Simulation summary

crystal  case  theory  remark  result
RuO4(ads) → RuO3(ads) + O(ads) on Ru(0001) at a NH precoverage of 5.9 nm⁻²  1.02 nm² cell  RPBE//rev-vdW-DF2  an adsorbed state may be short-lived  activation energy (E_a) relative to the adsorbed reactant state 0.03 eV
MoO2Br2(ads) → MoO2Br(ads) + Br(ads) on the Mo(110) surface  -  rev-vdW-DF2  this method missed its lab check; it probably has a faster way to split  activation energy (E_a) relative to the adsorbed reactant state 0.26 eV; transition-state energy relative to the gas-phase reactant -5.18 eV
the reaction Ti(NH3)F3* → Ti(NH3)F2* + F* on N/Ti-terminated TiN(100)  -  rev-vdW-DF2  this method missed its lab check  activation energy (E_a) relative to the adsorbed reactant state 1.09 eV
breakup of surface-bound SiHI3 into surface-bound SiHI2 and I fragments on (021)-oriented, Si-terminated C49 TiSi2 (crystal axes chosen so that a < c < b)  -  r²SCAN+rVV10//rev-vdW-DF2  the same calculation in rev-vdW-DF2 missed its lab check; the saddle is mainly another motion than the bond's breaking  activation energy (E_a) relative to the adsorbed reactant state 0.12 eV; transition-state energy relative to the gas-phase reactant -0.43 eV
CHCHCH(ads) → CHCHC(ads) + H(ads) on the Rh(211) surface  -  rev-vdW-DF2  this method missed its lab check  activation energy (E_a) relative to the adsorbed reactant state 0.21 eV
surface reaction CH2OH_ads → CH2_ads + OH_ads over Ir(211)  -  r²SCAN+rVV10//rev-vdW-DF2  the same calculation in rev-vdW-DF2 missed its lab check  activation energy (E_a) relative to the adsorbed reactant state 0.57 eV
the reaction AlH3* → AlH2* + H* on Al/Sc-terminated Al3Sc(111)  -  r²SCAN+rVV10//rev-vdW-DF2  the same calculation in rev-vdW-DF2 missed its lab check  activation energy (E_a) relative to the adsorbed reactant state 0.00 eV; transition-state energy relative to the gas-phase reactant -2.12 eV